Computed values

## aqueous cleavage of the Si-N bond of Si(OH)3-NHSiH3 (a cluster model of silicon nitride) by water (helped by NH4⁺), with 3 extra explicit water molecules and 1 M etchant, via an associative route
ωB97M-V/SMD//B3LYP-D4 results
remark: this method missed its lab check
electronic energy of the product complex relative to the separated reactants: -75.9 kJ/mol

## acid hydrolysis of the Si–N bond in the silicon nitride cluster model Si(OH)3-NH2 by H3O⁺ in aqueous solution, with 3 extra explicit water molecules and 1 M etchant, via an associative route
ωB97M-V/SMD//B3LYP-D4 results
remark: this method missed its lab check
electronic energy of the product complex relative to the separated reactants: -145.3 kJ/mol

## the aqueous cleavage of the Si-O bond of Si(OH)2F-OSiH3 (a cluster model of SiO2) by HF with H3O⁺, 3 further explicit waters, etchant at 1 mol/L, its parts already together, associative path
ωB97M-V/SMD//B3LYP-D4 results
remark: this method missed its lab check
electronic energy of the product complex relative to the separated reactants: -53.7 kJ/mol

## H2SO4-assisted Si(OH)3-N(SiH3)2 + H2O reaction (aqueous Si–N cleavage, silicon nitride cluster model), 3 additional explicit water molecules, 1 M preassociated etchant, associative pathway
ωB97M-V/SMD//B3LYP-D4 results
remark: this method missed its lab check
electronic energy of the product complex relative to the separated reactants: -65.6 kJ/mol

## Si–N bond-breaking reaction between HF2⁻ and a cluster mimicking silicon nitride (Si(NH2)2F-NHSiH3) under aqueous conditions, no further explicit waters, etchant at 1 mol/L, associative path
ωB97M-V/SMD//B3LYP-D4 results
remark: this method missed its lab check; with so few waters the separated reactants lie too high, so the etchant seems too reactive
electronic energy of the product complex relative to the separated reactants: -101.4 kJ/mol

## the aqueous cleavage of the Si-O bond of Si(OH)F2-OSiH3 (a cluster model of SiO2) by H3PO4, 3 further explicit waters, etchant at 1 mol/L, associative path
ωB97M-V/SMD//B3LYP-D4 results
remark: this method missed its lab check
electronic energy of the product complex relative to the separated reactants: -24.0 kJ/mol

## cleavage of the Si–N bond by aqueous HF2⁻ in the Si(NH2)3-NHBH2 cluster model of SiBN, with 3 extra explicit water molecules and 1 M etchant, via an associative route
ωB97M-V/SMD//B3LYP-D4 results
remark: this method missed its lab check
electronic energy of the product complex relative to the separated reactants: -121.5 kJ/mol

## the aqueous cleavage of the Ge-O bond of Ge(OH)3-OGe(OH)3 (a cluster model of GeO2) by HF with H3O⁺, 3 further explicit waters, etchant at 1 mol/L, its parts already together, associative path
ωB97M-V/SMD//B3LYP-D4 results
remark: this method missed its lab check
electronic energy of the product complex relative to the separated reactants: -72.2 kJ/mol